compound	symmetry	method	remark	D_calc [g/cm3]	average nearest-neighbor distance ⟨d_NN⟩ [angstrom]	lattice parameter a [angstrom]	b-axis length [angstrom]	cell length c [angstrom]	Mn-site bond length averaged over the 2 nearest neighbours [angstrom]
W2Mn2CS	Pmn21, no. 31	DFT (PBE)	doubtful	12.40	2.126	2.897	6.687	7.212	2.095